Computed values

Compound; Space group; Theory; Result
Ti2Ir5AlB2; P4/mbm; r²SCAN; "N(EF) including spin-orbit coupling 0.43 per eV per atom; cohesion energy calculated with SO coupling 6.52 eV/atom"
Sr2BiGeSe5; Cmc21; r2SCAN+rVV10; N(EF) including spin-orbit coupling 0.12 per eV per atom
Au8In2Al; C2/m; r²SCAN; N(EF) including spin-orbit coupling 0.30 per eV per atom
Ta4FeAl; P4/mcc, #124; r²SCAN; "N(EF) including spin-orbit coupling 0.67 per eV per atom; cohesion energy calculated with SO coupling 6.49 eV/atom"
Hf4CoNi3; Pmm2, #25; r²SCAN; "N(EF) including spin-orbit coupling 0.67 per eV per atom; cohesion energy calculated with SO coupling 5.76 eV/atom"
Mn6RhPt; P4/mmm, #123; r²SCAN; "N(EF) including spin-orbit coupling 0.39 per eV per atom; cohesion energy calculated with SO coupling 4.11 eV/atom"
BiHfSe; P3m1, #156; r2SCAN+rVV10; N(EF) including spin-orbit coupling 0.45 per eV per atom
RhPdAuSn; F-43m, #216; r²SCAN; N(EF) including spin-orbit coupling 0.55 per eV per atom
RhPd4Au; C2/m; r²SCAN; N(EF) including spin-orbit coupling 1.02 per eV per atom
La13Au2; P-1, #2; r²SCAN; N(EF) including spin-orbit coupling 1.21 per eV per atom
LiAu6In; P-6m2; r²SCAN; N(EF) including spin-orbit coupling 0.27 per eV per atom
Cr3Ir2N; P4132, #213; r²SCAN; "N(EF) including spin-orbit coupling 0.61 per eV per atom; cohesion energy calculated with SO coupling 4.96 eV/atom"